First-principles data

C8H12O4 [P-1] / optB88-vdW (remark: doubtful) / hole effective mass mh* harmonically averaged over directions 2.576 mₑ
hafnium platinum selenide Hf3PtSe8 [P1], P1 order / r²SCAN+D3(BJ) / hole effective mass mh* harmonically averaged over directions 0.442 mₑ
CClN [I4mm] / TASK (remark: doubtful) / hole effective mass mh* harmonically averaged over directions 1.791 mₑ
ordered MgTe0.2Se0.8 [Immm] / r2SCAN / hole effective mass mh* harmonically averaged over directions 0.453 mₑ / Voigt–Reuss–Hill shear modulus 42.99 GPa / Young's modulus (Voigt–Reuss–Hill average) 104.9 GPa / isotropic Poisson ratio (VRH) 0.220 / polycrystalline P-wave velocity 5.251 km/s
Pb2BiSbTe5 [P1] / r2SCAN (remark: doubtful) / hole effective mass mh* harmonically averaged over directions 0.565 mₑ
caesium hexafluoronickelate(IV) [Fm-3m] / PBEsol / hole effective mass mh* harmonically averaged over directions 4.262 mₑ
thallium tantalum oxide TlTaO4 [P2/c] / r2SCAN / hole effective mass mh* harmonically averaged over directions 0.976 mₑ / Voigt–Reuss–Hill shear modulus 54.12 GPa / Young's modulus (Voigt–Reuss–Hill average) 145.6 GPa / isotropic Poisson ratio (VRH) 0.345 / polycrystalline P-wave velocity 4.868 km/s
C16H20Te2 [P-1] / r²SCAN+D3(BJ) / hole effective mass mh* harmonically averaged over directions 2.856 mₑ
lithium zinc aluminum selenide LiZn2AlSe4 [I-4] / LDA / hole effective mass mh* harmonically averaged over directions 0.403 mₑ
C28H12F4N4O2S2 [P-1] / PBEsol+D3 (remark: doubtful: the gap is so narrow that the bands may be inverted) / hole effective mass mh* harmonically averaged over directions 2.148 mₑ
C8H6N2O2S4 [P-1], at 1.5 GPa / rVV10 / hole effective mass mh* harmonically averaged over directions 0.582 mₑ
γ-tellurium(IV) oxide [P212121] / rVV10 (remark: doubtful: it relaxed to a cell whose proportions differ from the given one's by over 8%) / hole effective mass mh* harmonically averaged over directions 2.592 mₑ
CsO2Cl [Cmcm], +3% biaxial strain in the (100) plane / GLLB-SC (remark: doubtful: the differences between the cells may be largely numerical noise or rounding) / hole effective mass mh* harmonically averaged over directions 3.155 mₑ
barium lanthanum oxide Ba2La2O5 [P4/mmm], on the lattice of Ba2Y2O5 / r2SCAN (remark: doubtful) / hole effective mass mh* harmonically averaged over directions 1.082 mₑ
BeCu2SiS4 [Ama2] / r²SCAN+D3(BJ) / hole effective mass mh* harmonically averaged over directions 0.948 mₑ / energy relative to the ordered I-42m structure -0.654 meV atom⁻¹
C20H24N4O10 [P-1], at 1.5 GPa / HSE06+D3 (remark: doubtful) / hole effective mass mh* harmonically averaged over directions 4.693 mₑ
SrAg2S2 [I41/amd] / r2SCAN / hole effective mass mh* harmonically averaged over directions 0.509 mₑ
C18H12N2Te2 [C2] / PBEsol+D3 / hole effective mass mh* harmonically averaged over directions 2.701 mₑ
Y2Al3BN6 [R3] / SCAN+rVV10 (remark: doubtful) / hole effective mass mh* harmonically averaged over directions 1.051 mₑ
copper zirconium sulfide Cu2ZrS3 [Cc] / r2SCAN / hole effective mass mh* harmonically averaged over directions 0.761 mₑ
cesium silver copper telluride Cs2AgCuTe2 [P-6m2] / r2SCAN / hole effective mass mh* harmonically averaged over directions 0.202 mₑ / Voigt–Reuss–Hill shear modulus 15.51 GPa / Young's modulus (Voigt–Reuss–Hill average) 39.16 GPa / C11 61.69 GPa / C12 27.92 GPa
LiNbO3-type magnesium titanium trioxide [R3c], +2% biaxial strain in the (0001) plane, other dimensions held / AM05 / hole effective mass mh* harmonically averaged over directions 2.158 mₑ
Hf2SnSSe5 [P3m1], +2% biaxial strain in the (0001) plane / MGGAC / hole effective mass mh* harmonically averaged over directions 0.357 mₑ
Mg4STe3 [R3m] / PBEsol / hole effective mass mh* harmonically averaged over directions 0.456 mₑ / Voigt–Reuss–Hill shear modulus 12.49 GPa / Young's modulus (Voigt–Reuss–Hill average) 33.89 GPa / C11 59.19 GPa / C12 29.89 GPa